At the r²SCAN+rVV10 level, a C atom (bonded to 2 H, C and Ru, and to Mo of the surface) of intact adsorbed RuCpEt(CO)2 on adsorbate-free Mo(110) (adsorbed at an areal density of 0.89/nm²) shows a d_min(C–H) of 1.09 angstrom, a maximum C–H bond length of 1.17 angstrom, an interatomic distance between bonded C atoms of 1.52 angstrom, a r(C-Ru) of 2.14 angstrom, a C–Mo bond length to the surface of 2.47 angstrom and a vertical position with respect to the top non-H surface atom prior to adsorption of 2.7 angstrom. At the r²SCAN+rVV10 level, a C atom (in CH3; bonded to 3 H, and to O of the surface) of reacted AlHMe2 (split into CH3Al (on Ir and O), H (on Ir) and CH3 (on O)) on p(2×2)-O/Ir(111) (0.25 ML, fcc hollow) (adsorbed at an areal density of 0.98/nm²) (remark: other products may be lower) shows a d_min(C–H) of 1.09 angstrom, a maximum C–H bond length of 1.10 angstrom, a C–O bond length to the surface of 1.42 angstrom and a vertical position with respect to the top non-H surface atom prior to adsorption of 1.8 angstrom. At the r²SCAN+rVV10 level, a C atom (in C10H14InO4; bonded to 3 H and C; one of 4 alike) of the adsorbed product of the step O-H* + In(acac)3 → O-In(acac)2* + Hacac on amorphous InGaZnO4 with 6.9 OH groups/nm² (adsorbed at an areal density of 0.86/nm²) (remark: one small patch, and a learned potential made the glass; the surface is metastable, as it has a lower form; the product may have lower forms) shows a d_min(C–H) of 1.09 angstrom, a maximum C–H bond length of 1.10 angstrom, an interatomic distance between bonded C atoms of 1.50 angstrom and a vertical position with respect to the top non-H surface atom prior to adsorption of 2.4 angstrom. According to r²SCAN+rVV10, a C atom (bonded to 3 H and Al; one of 2 alike) of intact adsorbed AlMe2Cl on amorphous Si3N4 (NH2: 4.3 nm⁻², NH: 4.3 nm⁻²) (adsorbed at an areal density of 0.86/nm²) (remark: one small patch, and a learned potential made the glass; the surface is metastable, as it has a lower form) has a d_min(C–H) of 1.09 angstrom, a maximum C–H bond length of 1.10 angstrom, a r(C-Al) of 1.96 angstrom and a vertical position with respect to the top non-H surface atom prior to adsorption of 1.9 angstrom. According to r²SCAN+rVV10, a C atom (bonded to 2 H, C and Al; C-C 1.54 Å, C-Al 2.00 Å; one of 2 alike) of intact adsorbed Al(iBu)3 on (101)-oriented α-cristobalite SiO2 with a single-silanol surface concentration of 4.9 × 10¹⁴ cm⁻² (adsorbed at an areal density of 0.61/nm²) has a d_min(C–H) of 1.10 angstrom, a maximum C–H bond length of 1.11 angstrom and a vertical position with respect to the top non-H surface atom prior to adsorption of 1.7 angstrom. According to r²SCAN+rVV10, a C atom (in C6H18HfN3; bonded to 3 H and N; one of 6 alike) of the adsorbed product of the step N-H* + Hf(NMe2)4 → N-Hf(NMe2)3* + HNMe2 on NH-terminated TiN(111) (1 ML of NH on the sites of the next N layer) (adsorbed at an areal density of 1.08/nm²) (remark: an idealized termination; the product may have lower forms) has a d_min(C–H) of 1.09 angstrom, a maximum C–H bond length of 1.11 angstrom, a r(C-N) of 1.44 angstrom and a vertical position with respect to the top non-H surface atom prior to adsorption of 2.9 angstrom. According to r²SCAN+rVV10, a C atom (bonded to 3 H and N; one of 2 alike) of intact adsorbed SiH3(NMe2) on clean (110) surface of RuAl (adsorbed at an areal density of 1.00/nm²) (remark: at best metastable, as a reacted form is lower) has a d_min(C–H) of 1.09 angstrom, a maximum C–H bond length of 1.10 angstrom, a r(C-N) of 1.49 angstrom and a vertical position with respect to the top non-H surface atom prior to adsorption of 3.1 angstrom. According to r²SCAN+rVV10, a C atom (bonded to 3 H and C) of intact adsorbed MeCHO on surface-hydroxylated m-HfO2(-111) (2.3 OH_t and 2.3 OH_br per nm²) (adsorbed at an areal density of 0.76/nm²) (remark: a bond of the surface opens) has a d_min(C–H) of 1.09 angstrom, a maximum C–H bond length of 1.10 angstrom, an interatomic distance between bonded C atoms of 1.51 angstrom and a vertical position with respect to the top non-H surface atom prior to adsorption of 1.3 angstrom. According to r²SCAN+rVV10, a C atom (bonded to 3 H and Al, and to Ru of the surface; one of 2 alike) of intact adsorbed AlHMe2 on adsorbate-free Ru(0001) (adsorbed at an areal density of 0.99/nm²) (remark: at best metastable, as a reacted form is lower) has a d_min(C–H) of 1.09 angstrom, a maximum C–H bond length of 1.11 angstrom, a r(C-Al) of 1.99 angstrom, a C–Ru bond length to the surface of 2.59 angstrom and a vertical position with respect to the top non-H surface atom prior to adsorption of 2.6 angstrom. According to r²SCAN+rVV10, a C atom (in C2H6Al; bonded to 3 H and Al; one of 2 alike) of the adsorbed product of the step O-SiMe3* + AlMe3 → O-AlMe2* + SiMe4 (earlier: SiMe3(NMe2) binds at O-H and loses NMe2 as HNMe2) on hydroxylated α-Al2O3(0001) (15.3 bridging OH/nm²) (adsorbed at an areal density of 0.73/nm²) (remark: the product may have lower forms) has a d_min(C–H) of 1.09 angstrom, a maximum C–H bond length of 1.10 angstrom, a r(C-Al) of 1.99 angstrom and a vertical position with respect to the top non-H surface atom prior to adsorption of 2.6 angstrom. According to r²SCAN+rVV10, a C atom (in C3H9Si; bonded to 3 H and Si; one of 3 alike) of reacted SiMe3Cl (split into C3H9Si (on O) and Cl (on Mg)) on bare MgO(100) (coverage 0.71 per nm²) (remark: other products may be lower) has a d_min(C–H) of 1.09 angstrom, a maximum C–H bond length of 1.10 angstrom, a r(C-Si) of 1.86 angstrom and a vertical position with respect to the top non-H surface atom prior to adsorption of 3.0 angstrom. According to r²SCAN+rVV10, a C atom (in C6H15O3Si; bonded to 2 H, O and C; C-O 1.43 Å, C-C 1.51 Å) of reacted Si(OEt)4 (split into C6H15O3Si (on W) and C2H5O (on W)) on adsorbate-free W(110) (adsorbed at an areal density of 0.88/nm²) (remark: other products may be lower) has a d_min(C–H) of 1.09 angstrom, a maximum C–H bond length of 1.10 angstrom and a vertical position with respect to the top non-H surface atom prior to adsorption of 3.9 angstrom.